Simulation summary

PBEsol on HSE06 bands with spin–orbit coupling gives wurtzite BP [P63mc] (+1% uniaxial strain along [0001]) a hole mobility along the stress direction at room temperature of 1590 cm² V⁻¹ s⁻¹. As measured, unstrained BP (F-43m) has a hole mobility of 500 cm²/(V s) (300 K, drift mobility, purest material).